Calculated properties

[WC] cubic LiAg3 (space group No. 225): density of states within about 0.4 eV of the Fermi energy = 0.284 states/eV per atom
[SevenNet-0 (machine-learned potential)] tetragonal SrPd2As2 (1 0 0) surface (space group No. 139), 4.4 Å film: surface energy = 0.51 J m-2
[PET-MAD-S 1.6 (machine-learned potential)] TaNb3Ru4 (space group Cmmm): G_VRH = 65.20 GPa, Young's modulus (Voigt–Reuss–Hill average) = 176.9 GPa
[WC] NiAg3, (111) surface slab, about 9 Å thick, with Pt for the outermost Ag: density of states within about 0.2 eV of the Fermi energy = 1.185 states/eV per atom, DOS spin polarization near EF = -61.08 %, maximum atom-resolved spin moment = 0.605 μB
[WC] MgZn2O3 (space group P3m1), neutral Li interstitial, 48-atom cell, from the pure elements (remark: doubtful: it includes the strain energy of another functional's geometry): E_form = -0.26 eV
[PBE] orthorhombic Hf3CN2 (0 1 0) surface (space group No. 71), 4.6 Å film: mean distance to the closest neighbouring atom = 2.203 Å, film thickness measured between the outermost atomic centers = 2.380 Å, shortest interatomic contact = 2.193 Å
[RPBE] monoclinic NaLiC2 (space group No. 5), neutral V_{C} (site 3 of 3), 24-atom cell, from the pure elements (remark: doubtful: it includes the strain energy of another functional's geometry): E_form = 3.16 eV
[vdW-DF-cx] AgCrS2 (space group R3m), (11-20) surface, 6.9 Å film (remark: doubtful: it includes the strain energy of another functional's geometry): surface energy = 0.94 J m-2
[HSE06] monoclinic AgBiO2 (0 1 0) surface (space group No. 12), 8.8 Å film: theoretical direct band gap = 2.138 eV
[PBE] rhombohedral K4HgP2 (space group No. 166), neutral V_{Hg}, 28-atom cell, from the pure elements: E_form = 2.76 eV
[rSCAN] NbRh, (110) surface slab, about 8 Å thick, with Ir for the outermost Rh: theoretical Eg = 0.00 eV
[PBEsol] HfZrSi2O8 (space group I-4m2), neutral Zr-on-Si antisite (site 2 of 2), 36-atom cell: average outward displacement of the defect's nearest neighbors = 0.205 Å, maximum atomic displacement in the host lattice = 0.525 Å
[LDA] rhombohedral MgZnO2 (11-20) surface (space group No. 160), 8.2 Å film (remark: doubtful: it includes the strain energy of another functional's geometry): surface energy = 1.36 J m-2
[PBEsol] trigonal Pt3NiAl6 (space group No. 156): density of states within about 0.4 eV of the Fermi energy = 0.205 states/eV per atom
[PBE+D3(BJ)] Hf2PS2Cl (space group Pm): average layer spacing d_avg = 5.742 Å
[PBE+D3(BJ)] orthorhombic InAl2P3 (space group No. 36) (remark: doubtful: it includes the strain energy of another functional's geometry): formation energy from the elements = -0.44 eV per atom
[MACE-MPA-0 (machine-learned potential)] tetragonal SrAuSi3 (space group No. 107), neutral V_{Si} (5-fold site), 25-atom cell, from the pure elements: E_form = 1.24 eV
[MACE-MPA-0 (machine-learned potential)] rhombohedral InAlGa2O6 (space group No. 146): formation energy from the elements = -2.19 eV per atom
[r2SCAN] TiIrSi2 (space group P21/m), (001) surface, 12.0 Å film: surface energy = 1.88 J m-2
[PET-OMAD-S (machine-learned potential)] monoclinic Hg3ZnS2Te2 (space group No. 8): bulk modulus K = 50 GPa
[LDA] monoclinic Ge5SSeTe3 (space group No. 8): electron effective mass m* = 0.19 m_0
[PBE] monoclinic Al2Si2O7 (0 0 1) surface (space group No. 15), 8.8 Å film (remark: doubtful: it includes the strain energy of another functional's geometry): surface energy = 1.39 J m-2
[SevenNet-l3i5 (machine-learned potential)] monoclinic Cd4SSe3 (0 1 0) surface (space group No. 8), 10.8 Å film: surface energy = 0.25 J m-2
[PBEsol] hexagonal AuAg3 (0001) surface (space group No. 194), 9.4 Å film: surface energy = 0.95 J m-2
[PBEsol] orthorhombic AgTaS3 (space group No. 63), As_{S} (4-fold site), 1 in 18: density of states within about 0.4 eV of the Fermi energy = 0.149 states/eV per atom
[MACE-MPA-0+D3(BJ) (machine-learned potential)] beta-Si3N4 (space group P63/m), (0001) surface, 4.4 Å film: surface energy = 3.02 J m-2; vs experiment: Si3N4 (phase not stated): mean surface energy = 1.8 J/m² (clean powder surface)
[PBEsol] Eu4SeS3 (space group Pm-3m): V/N = 24.2 A^3/atom
[HSE06] Ge-III (0 0 1) surface, 5.3 Å film, hydrogen-capped: ionization potential = 5.65 eV
[optB88-vdW] Janus SnSSe (space group P3m1), sheet, 2 layers (remark: doubtful): ionization potential = 6.57 eV
[PBEsol] cubic GaP (1 1 0) surface, 11.7 Å film: electron affinity = 4.28 eV; vs experiment: electron affinity = 3.45 eV (single crystal, (110) face, cleaved surface, approximate preliminary value, photoemission)
[HSE06] monoclinic ZrSnS4 (space group No. 10), freestanding sheet, 2 layers: theoretical direct band gap = 1.787 eV
[PBEsol] orthorhombic FeNiB2 (1 1 0) surface (space group No. 38), 5.2 Å film: density of states within about 0.2 eV of the Fermi energy = 0.592 states/eV per atom, DOS spin polarization near EF = -27.69 %, maximum atom-resolved spin moment = 1.250 μB